First-principles data

r²SCAN+rVV10 predicts that ZrWMoO7 [P-1] has an energy of formation of -2.66 eV/atom.

DFT (r2SCAN) predicts that orthorhombic FeNi2 [Cmcm] has an energy of formation of -0.07 eV/atom.